First-principles data

With r2SCAN meta-GGA, we obtain for an O atom (of a hydroxyl; neighbours In at 2.07 Å (which has 6 O), In at 2.17 Å (5 O); H at 0.979 Å; 0.98 Å from the defect) at interstitial H (charge +1; as a hydroxyl; nearest metals In at 2.5 Å, In at 2.5 Å, In at 2.7 Å, Zn at 3.0 Å and In at 3.3 Å) in amorphous In-Ga-Zn-O (In:Ga:Zn = 2:1:2) (remark: such values missed their lab check; a learned potential made the glass) a ¹⁷O quadrupolar coupling constant C_Q of -5.48 MHz and an asymmetry ηQ of the quadrupole coupling tensor of 0.61. Calculations on magnesium incorporated on the gallium sublattice paired with silicon incorporated on the gallium sublattice in zinc-blende GaAs (charge 0, Cs symmetry, local vibrational mode: the highest of 6) with r2SCAN meta-GGA yield a proportion of the vibrational mode's kinetic energy localised on the silicon of the defect of 0.82, a fractional contribution to the kinetic energy of the mode from one arsenic atom located 2.35 Å from the defect silicon of 0.11, a fractional contribution to the kinetic energy of the mode from one arsenic atom located 2.38 Å from the defect silicon of 0.04 and an angle between ⟨111⟩ and the displacement of the defect Si atom of 17 °. Calculations on an O atom (neighbours Ga at 1.81 Å (which has 4 O), Zn at 1.88 Å (4 O), Zn at 1.96 Å (4 O)) in amorphous Ga-Zn oxide (Ga:Zn = 1:1) (defect-free, quenched sample 5, 1 eV broadening, energy scale calibrated to ZnO's measured peak) with LAK with a full core hole on r2SCAN geometries (remark: such values missed their lab check; a learned potential made the glass) yield an O K-edge absorption onset at a cross section of 0.25 Mb of 532.31 eV, a normalized first moment of the O K-edge XAS spectrum over 528–548 eV of 538.64 eV and an E_peak of the O K-edge absorption (single peak) of 536.8 eV. Calculations on wurtzite Zn0.67Mg0.33O with S on 4.17% of the anion sites (stress-free, one quasi-random Zn32Mg16O46S2 cell, lowest unconstrained path found for polarization reversal in 48 formula units) with r2SCAN+rVV10 yield a volume per cation site (TS) of 24.39 Å3, a saddle-point c/a ratio of 1.581 and a computed Eg (at the transition state) of 2.0 eV. Calculations on the Ge–Ge bond-breaking reaction of N(CH₃)₄⁺/OH⁻ with GeH(GeH₃)₂-GeH₃, a cluster model for germanium, in water (3 extra explicit H2O, [preassociated etchant] = 1 M, direct route, no adduct) with LC-ωPBE-D3(BJ)/SMD//B3LYP-D4 (remark: this method missed its lab check) yield a complexation free energy at 25 °C (reactant complex minus separated reactants) of 23.8 kJ/mol, a Gibbs free energy of the intermediate (bond cleaved, new group on the central atom) relative to the separated reactants at 25 °C of 93.3 kJ/mol, a TS2 free energy referenced to the free reactants (H-transfer step, T = 25 °C) of 110.3 kJ/mol and a relative free energy of the product complex (PC) at 25 °C, with the sum of the isolated reactants set to zero of 38.3 kJ/mol. Calculations on heavily doped InGaZnO₄ (R3m) in which 1.4×10²¹ boron atoms per cm³ replace 11.1% of the gallium atoms (crystal with separate Ga and Zn layers, neutral dopants in a periodic supercell, undoped r2SCAN lattice parameters, Cs site symmetry, without SOC) with TASK on r2SCAN geometries (remark: not checked against measurements; another form is close in energy, and other methods may prefer it) yield an energy shift of the bottom of the conduction band on doping, with the cores of the host atoms lined up of -0.048 eV, a fraction of spectral weight preserved at the conduction band edge of 92 % and a B character of the CBM of 1.0 %. Calculations on adsorbed N* on the (111) facet of Ir (Fm3̄m, no. 225) (unreconstructed vicinal (332), close-packed B-type steps (triangular microfacet), terrace width 12.5 Å, one N per 8.1 Å of step length, N at a step site bound to 2 step-edge Ir) with DFT (PBEsol) (remark: not checked against measurements) yield a relative energy ΔE with respect to the most favorable terrace site of -0.38 eV. Calculations on a Si dangling bond (backed by two Si and one Ge, a model of the Pb1 centre) with added F near the interface of SiO₂ on pseudomorphic Si₀.₅Ge₀.₅(001) with the in-plane lattice constant of Si (1.0 Å from interface 1 on the Si₀.₅Ge₀.₅ side) with HSE06 hybrid DFT (remark: one site in one model; the site was built around H, so may be tight; a lower structure may be missing; not checked against measurements) yield an energy required to remove the F atom to a free neutral atom at fixed defect charge 0 of 5.35 eV, a fluorine binding energy referenced to the free atom (Fermi energy at the Si₀.₅Ge₀.₅ valence-band maximum, positive if favourable) of 5.35 eV, a BE w.r.t. free F atom (positive = bound, midgap EF in Si₀.₅Ge₀.₅) of 5.35 eV and a binding energy relative to an isolated F atom with the Fermi level at the conduction band minimum of Si₀.₅Ge₀.₅ (positive = bound) of 5.12 eV. Calculations on a freestanding 1.16-nm-thick (101)-oriented thin film of Al₃Hf (I4/mmm, no. 139) (Al3Ti-type (D022), 13 atomic planes, Al termination on both sides, truncated 0.90 Å above the next Al layer, 300 K, transport direction [010]) with PBEsol on rescaled r2SCAN geometries (remark: not checked against measurements; partly reconstructed from the ideal cut) yield a ballistic Landauer conductance per unit width at μ − EF = -0.2 eV of 6.81 G₀/nm, a ballistic Landauer conductance per unit width at μ − EF = -0.1 eV of 6.52 G₀/nm, a ballistic Landauer conductance per unit width at μ − EF = +0.1 eV of 5.03 G₀/nm and a ballistic Landauer conductance per unit width at μ − EF = +0.2 eV of 4.81 G₀/nm. Calculations on tin incorporated on the silicon sublattice paired with a sodium interstitial defect in low quartz (SiO₂) (charge 0, spin 1/2, about C1 symmetry, nucleus: O with 1 Si at 1.60 Å, 1 Sn at 2.05 Å and 1 Na at 2.42 Å, 2.05 Å from the atom with the most spin) with HSE06 hybrid DFT yield an isotropic part of the ¹⁷O hyperfine tensor of -96.6 MHz, a ¹⁷O anisotropic hfi parameter (A∥ − a)/2 of -27.5 MHz, a ¹⁷O quadrupolar coupling constant CQ of 4.06 MHz, an asymmetry of the EFG tensor of 0.59, a Voronoi spin population of the atom of 0.166 electrons and a s-orbital spin population in the atom's PAW sphere of 0.012 electrons. Calculations on the reaction Mo(CH2CHCH2)Cp(CO)2* → Mo(cyclo[CCHCHCHCH])(CH2CHCH2)(CO)2* + H* on Mo(321) precovered with 10.8 H per nm² (1.67 nm² of surface per periodic cell) with rev-vdW-DF2 (remark: this method missed its lab check on clean surfaces' barriers; the barrier may be too high, as the path starts above the reactants' lowest state; the barrier may be too low, as DFT didn't follow the whole path) yield a TS energy vs. gas-phase reactant of -2.11 eV. With r2SCAN+rVV10, we obtain for one H2 molecule in non-crystalline GeSe₂ (at the minimum-energy site of one simulation cell, centre 3.45 Å from the closest atom of the guest-free glass, closest contact H···Se = 3.25 Å) (remark: not checked against measurements; a learned potential made the glass) an E_sol (vs. free gas, < 0 if bound) of -0.11 eV and a zero-point energy correction to the solution energy of 0.05 eV. With harmonic transition-state theory on optB88-vdW//rev-vdW-DF2, we obtain for the loss of one H atom from adsorbed CH₂C(O)CHCC to the Rh(100) surface, leaving CHC(O)CHCC* and H* (remark: the same calculation in rev-vdW-DF2 missed its lab check on barriers) a log10 k_fwd (s⁻¹) at 200 °C of 4.4, a log10 k_fwd (s⁻¹) at 300 °C of 6.0, a log10 k_fwd (s⁻¹) at 400 °C of 7.2 and a log10 of the backward rate constant in site⁻¹ s⁻¹ at 300 °C and unit coverages of 8.6. Calculations on platinum incorporated on the silicon sublattice in HfSiO₄ (I4₁/amd, no. 141) with DD-RSH-CAM yield a d_min(Pt–O), q = -4 of 1.95 Å and a displacement of Pt from the lattice site in charge state -4 of 0.89 Å. With DD-PBE0 on HSE06 geometries, we obtain for chlorine incorporated on the oxygen sublattice paired with germanium incorporated on the aluminum sublattice in α-Al₂O₃ (charge +1, spin 1/2, about C1 symmetry, nucleus: O with 1 Ge at 1.83 Å and 3 Al at 1.85 to 2.02 Å, 1.83 Å from the atom with the most spin) (remark: this charge is never the stable one; the sign means little, as η is near 1) a ¹⁷O quadrupolar coupling constant CQ of -2.84 MHz. With TASK on r2SCAN geometries, we obtain for 1.5×10²¹ cm⁻³ Tl-doped Si₃Ge (P-4m2 host, Si-site dopant fraction 4.17%) (chemically ordered alloy, supercell of neutral dopants, mm2 dopant site with 2 Si and 2 Ge nearest neighbors, lattice constants from undoped r2SCAN, SOC not included) (remark: not checked against measurements; another form is close in energy, and other methods may prefer it) an E_VBM − EF of the pure host at equal hole concentration with a homogeneous compensating background charge of 0.478 eV.